compound; space group; functional; nearest neighbours (Cu–In) [Å]; nearest neighbours (In–In) [Å]; nearest neighbours (Ca–In) [Å]
Ca₂CuIn₈; P4/mmm, #123; r2SCAN meta-GGA; 2.78; 2.99; 3.25